Computed values

[r2SCAN ΔSCF on r2SCAN+rVV10 geometries] bare W(110), surface W atom (bonded to H and 10 W, and to C of the adsorbate; level with the adsorbate-free surface's top heavy atom; one of 2 alike) beside the adsorbed product of the step InMe3 → InMe2* + Me*, coverage 0.88 per nm² (remark: its lab check passed, but had no case like this; the product may have lower forms): core-level W 4f7/2 binding energy (from the Fermi level, calibrated to one measured line) = 31.24 eV, core-level W 4f7/2 binding-energy shift (relative to the substrate's own line) = -0.15 eV, initial-state part of the W 4f7/2 shift (relative to the substrate's own line) = 0.02 eV, final-state (screening) part of the W 4f7/2 shift (relative to the substrate's own line) = -0.17 eV